Simulation summary

- GaAlP2 (R3m), +1.2% shear strain between [0001] and [1-100]: GLLB-SC hole effective mass (harmonic mean over directions) 0.344 mₑ
- B₄AlSbAs₄ (Cm), +3% shear strain between [010] and [001]: WC hole effective mass (harmonic mean over directions) 0.241 mₑ